Q: What does r²SCAN+rVV10 give for the reaction O-Ti(NMe2)3* + H2O → O-Ti(NMe2)2(OH)* + HNMe2 (co-reactant's ligand exchange; following O-H* + Ti(NMe2)4 → O-Ti(NMe2)3* + HNMe2; the grafted Ti is bonded to two O and one OH of the surface) on hydroxylated monoclinic ZrO2 (001) with a bridging OH density of 7.5 nm⁻² (lateral cell size 1.07 nm²)?
A: The length of the new Ti-O bond in the product is 1.84 Å.

Task: estimate the r²SCAN+rVV10 result for the reaction O-Ti(OtBu)3* + H2O → O-Ti(OH)(OtBu)2* + tBuOH (co-reactant's ligand exchange; following O-H* + Ti(OtBu)4 → O-Ti(OtBu)3* + tBuOH; the grafted Ti is bonded to one O of the surface) on α-cristobalite SiO2(101) surface with 4.9 single silanol groups/nm² (lateral cell size 1.63 nm²).
Answer: length of the new Ti-O bond in the product 1.82 Å and length of the new H-O bond in the product 0.98 Å